r2SCAN predicts that monoclinic Ti4Co7Ni (P2/m, no. 10) has an a-axis lattice constant of 4.653 angstrom, a cell length b of 4.663 angstrom, a c of 6.585 angstrom, a ρ of 7.702 g/cm³, an average distance from each atom to its closest neighbor of 2.451 angstrom and an interaxial angle β in the conventional cell of 90.20 °.
PBEsol gives orthorhombic BaO2 (Cmcm, no. 63) (uniaxial strain ∥ [010]: -1.2%) (remark: doubtful) an a-axis lattice constant of 6.037 angstrom, a cell length b of 7.627 angstrom and an average strain perpendicular to the loading direction of 0.339 %.
HSE06 predicts that wolframite-type NiMoO4 (-1% (010) biaxial strain) (remark: not the ground state) has an a-axis lattice constant of 4.558 angstrom, a cell length b of 5.744 angstrom, a c of 4.801 angstrom, a ρ of 5.777 g/cm³, an average distance from each atom to its closest neighbor of 1.841 angstrom and a shortest Ni–X distance (X in the first shell) of 2.020 angstrom.
r2SCAN predicts that tetragonal CaLa2Ga3 (P4/mmm, no. 123) (uniaxial strain ∥ [001]: -2.4%) has an a-axis lattice constant of 3.745 angstrom, a c of 11.06 angstrom, a ρ of 5.639 g/cm³, an average distance from each atom to its closest neighbor of 3.207 angstrom, a shortest Ca–X distance (X in the first shell) of 3.150 angstrom and a longest Ca bond length in the first coordination shell of 3.150 angstrom.
PBEsol predicts that rhombohedral InGa3Al4P8 (R3m, no. 160) has an a-axis lattice constant of 3.895 angstrom, a c of 76.41 angstrom, a ρ of 3.373 g/cm³ and an average distance from each atom to its closest neighbor of 2.369 angstrom.
r2SCAN gives rhombohedral InGa4As2Sb3 (R3m, no. 160) (uniaxial strain ∥ [0001]: +1.5%) an a-axis lattice constant of 4.260 angstrom, a c of 53.08 angstrom, a ρ of 5.427 g/cm³, an average distance from each atom to its closest neighbor of 2.572 angstrom, a shortest In–X distance (X in the first shell) of 2.635 angstrom and a longest In bond length in the first coordination shell of 2.864 angstrom.
rVV10 gives tetragonal In2SnF4 (I4/mmm, no. 139) an a-axis lattice constant of 4.106 angstrom, a c of 15.91 angstrom, a ρ of 5.254 g/cm³ and an average distance from each atom to its closest neighbor of 2.487 angstrom.
r2SCAN gives monoclinic In2AlGaP3As (Cm, no. 8) (-1% (010) biaxial strain) an a-axis lattice constant of 8.021 angstrom, a cell length b of 8.128 angstrom, a c of 5.701 angstrom, a ρ of 4.416 g/cm³, an average distance from each atom to its closest neighbor of 2.427 angstrom and a shortest Al–X distance (X in the first shell) of 2.378 angstrom.
r2SCAN gives monoclinic Al3GaO6 (Pc, no. 7) (uniaxial strain ∥ [010]: +2%) an a-axis lattice constant of 4.839 angstrom, a cell length b of 5.078 angstrom, a c of 8.539 angstrom, a ρ of 4.728 g/cm³, an average distance from each atom to its closest neighbor of 1.880 angstrom and a shortest O–X distance (X in the first shell) of 1.866 angstrom.
r2SCAN predicts that monoclinic SrBiBS4 (C2/m, no. 12) (-1.2% (100) biaxial strain) has an a-axis lattice constant of 14.58 angstrom, a cell length b of 6.125 angstrom, a c of 7.501 angstrom, a ρ of 4.413 g/cm³, an average distance from each atom to its closest neighbor of 2.189 angstrom and a shortest B–X distance (X in the first shell) of 1.794 angstrom.
r2SCAN predicts that Na2PbSnCl6 (R3) (-2% uniaxial strain along [0001]) has an a-axis lattice constant of 7.337 angstrom, a c of 18.29 angstrom, a ρ of 3.415 g/cm³, an average distance from each atom to its closest neighbor of 2.728 angstrom, a shortest Cl–X distance (X in the first shell) of 2.702 angstrom and a longest Cl bond length in the first coordination shell of 3.058 angstrom.
r2SCAN predicts that monoclinic CdZn3Se3Te (Cm, no. 8) has an a-axis lattice constant of 15.51 angstrom, a cell length b of 4.140 angstrom, a c of 7.207 angstrom, a ρ of 5.450 g/cm³, an average distance from each atom to its closest neighbor of 2.522 angstrom and an interaxial angle β in the conventional cell of 117.6 °.
r2SCAN gives cubic ZrMoZn4 (F-43m, no. 216) (-0.5% (111) biaxial strain) an a-axis lattice constant of 7.088 angstrom, a ρ of 8.371 g/cm³, an average distance from each atom to its closest neighbor of 2.635 angstrom, a shortest Zn–X distance (X in the first shell) of 2.485 angstrom, a longest Zn bond length in the first coordination shell of 2.529 angstrom and an ε_zz (z normal to the (111) plane) of 0.333 %.
r2SCAN predicts that trigonal SnGe (P3m1, no. 156) (external pressure of 3 GPa) has an a-axis lattice constant of 4.259 angstrom, a c of 10.54 angstrom, a ρ of 5.756 g/cm³, an average distance from each atom to its closest neighbor of 2.587 angstrom, a shortest Sn–X distance (X in the first shell) of 2.596 angstrom and a longest Sn bond length in the first coordination shell of 2.712 angstrom.
r2SCAN gives hexagonal MgV4AlC2 (P-6m2, no. 187) an a-axis lattice constant of 2.918 angstrom, a c of 13.57 angstrom, a ρ of 4.631 g/cm³ and an average distance from each atom to its closest neighbor of 2.210 angstrom.
r2SCAN predicts that tetragonal Li2TlI3 (P-4m2, no. 115) (external pressure of 4 GPa) has an a-axis lattice constant of 4.132 angstrom, a c of 10.38 angstrom, a ρ of 5.612 g/cm³, an average distance from each atom to its closest neighbor of 2.769 angstrom, a shortest I–X distance (X in the first shell) of 2.607 angstrom and a longest I bond length in the first coordination shell of 2.635 angstrom.